| formula | theory | remark | activation barrier from the adsorbed reactant [eV] |
|---|---|---|---|
| the reaction CHNH2* → NH2* + CH* on Hf/N-terminated HfN(100) | optB88-vdW//rev-vdW-DF2 | the same calculation in rev-vdW-DF2 missed its lab check; the program warned about an electronic state | 0.95 |